Zr3Ti3Ga2Si (P-62m); r²SCAN; electrons per atom (filled shells, Ga 4p): 2.6; band centre from the Fermi level (filled shells, Ga 4p): -1.77 eV; electrons per atom (filled shells, Si 3p): 3.2; band centre from the Fermi level (filled shells, Si 3p): -2.74 eV
In<sub>9</sub>Mg<sub>3</sub>Sr (No. 12); r²SCAN; electrons per atom (filled shells, In 5s): 1.4; band centre from the Fermi level (filled shells, In 5s): -5.07 eV; electrons per atom (filled shells, In 5p): 2.2; band centre from the Fermi level (filled shells, In 5p): -3.18 eV
C<sub>4</sub>H<sub>2</sub>Cl<sub>2</sub>N<sub>2</sub> (No. 14); r2SCAN+rVV10; electrons per atom (filled shells, Cl 3p): 5.0; band centre from the valence band top (filled shells, Cl 3p): -2.47 eV
Zn<sub>4</sub>CuPtLa<sub>2</sub> (No. 38); r²SCAN; electrons per atom (filled shells, La 5d): 2.8; band centre from the Fermi level (filled shells, La 5d): -2.53 eV; electrons per atom (filled shells, La 4f): 0.2; band centre from the Fermi level (filled shells, La 4f): -1.76 eV; electrons per atom (filled shells, Pt 5d): 9.1; band centre from the Fermi level (filled shells, Pt 5d): -3.60 eV
MoAc<sub>3</sub>O<sub>6</sub>Cl<sub>3</sub> (No. 176); r²SCAN; electrons per atom (filled shells, Ac 6d): 1.1; band centre from the valence band top (filled shells, Ac 6d): -2.43 eV; electrons per atom (filled shells, Ac 5f): 0.4; band centre from the valence band top (filled shells, Ac 5f): -1.82 eV; electrons per atom (filled shells, Mo 4d): 3.3; band centre from the valence band top (filled shells, Mo 4d): -4.04 eV
C15H10MnO7 (C2/c); r2SCAN+rVV10; electrons per atom (filled shells, Mn 3d): 5.2; band centre from the valence band top (filled shells, Mn 3d): -1.63 eV; electrons per atom (filled shells, H 1s): 0.5; band centre from the valence band top (filled shells, H 1s): -7.10 eV; electrons per atom (filled shells, C 2p): 2.5; band centre from the valence band top (filled shells, C 2p): -5.61 eV
Cu<sub>12</sub>Sc (No. 139); r²SCAN; electrons per atom (filled shells, Sc 3d): 1.8; band centre from the Fermi level (filled shells, Sc 3d): -2.44 eV; electrons per atom (filled shells, Cu 3d): 9.8; band centre from the Fermi level (filled shells, Cu 3d): -3.11 eV
Pt<sub>2</sub>Ni<sub>8</sub>Ge (No. 12); r²SCAN; electrons per atom (filled shells, Ge 4p): 3.2; band centre from the Fermi level (filled shells, Ge 4p): -4.97 eV
Br2 Ce2 N1 S1 (Pmc21); r2SCAN+rVV10; electrons per atom (filled shells, Ce 5d): 1.5; band centre from the valence band top (filled shells, Ce 5d): -3.50 eV; electrons per atom (filled shells, Ce 4f): 1.1; band centre from the valence band top (filled shells, Ce 4f): -1.08 eV; electrons per atom (filled shells, N 2p): 3.8; band centre from the valence band top (filled shells, N 2p): -2.35 eV
Au4Zn4Sn (I4/m); r²SCAN; electrons per atom (filled shells, Sn 5p): 3.1; band centre from the Fermi level (filled shells, Sn 5p): -3.48 eV
SnIn<sub>3</sub>Br<sub>5</sub> (No. 19); r2SCAN+rVV10; electrons per atom (filled shells, Br 4p): 5.3; band centre from the valence band top (filled shells, Br 4p): -2.74 eV
CaYPuO6 (P-31c); r2SCAN+U; electrons per atom (filled shells, Y 4d): 1.1; band centre from the valence band top (filled shells, Y 4d): -2.24 eV; electrons per atom (filled shells, Pu 6d): 1.6; band centre from the valence band top (filled shells, Pu 6d): -3.16 eV; electrons per atom (filled shells, Pu 5f): 4.7; band centre from the valence band top (filled shells, Pu 5f): -1.75 eV
AgCo<sub>2</sub>Sc<sub>4</sub> (No. 166); r²SCAN; electrons per atom (filled shells, Sc 3d): 1.9; band centre from the Fermi level (filled shells, Sc 3d): -1.51 eV; electrons per atom (filled shells, Co 3d): 8.0; band centre from the Fermi level (filled shells, Co 3d): -1.71 eV; electrons per atom (filled shells, Ag 4d): 9.7; band centre from the Fermi level (filled shells, Ag 4d): -5.70 eV
C<sub>14</sub>H<sub>15</sub>NO<sub>3</sub>S (No. 4); r2SCAN+rVV10; electrons per atom (filled shells, N 2p): 3.9; band centre from the valence band top (filled shells, N 2p): -5.67 eV; electrons per atom (filled shells, S 3p): 1.5; band centre from the valence band top (filled shells, S 3p): -7.95 eV
tetragonal GaAgS<sub>2</sub>; r²SCAN; electrons per atom (filled shells, Ag 4d): 9.8; band centre from the valence band top (filled shells, Ag 4d): -2.90 eV; electrons per atom (filled shells, Ga 4s): 1.0; band centre from the valence band top (filled shells, Ga 4s): -8.11 eV; electrons per atom (filled shells, Ga 4p): 1.7; electrons per atom (filled shells, S 3p): 4.7
V<sub>2</sub>Sc<sub>4</sub>Ge<sub>3</sub>C<sub>3</sub> (No. 15); r²SCAN; electrons per atom (filled shells, Sc 3d): 1.8; electrons per atom (filled shells, V 3d): 3.8; band centre from the Fermi level (filled shells, V 3d): -2.51 eV; electrons per atom (filled shells, Ge 4s): 1.5; band centre from the Fermi level (filled shells, Ge 4s): -8.63 eV; electrons per atom (filled shells, Ge 4p): 3.0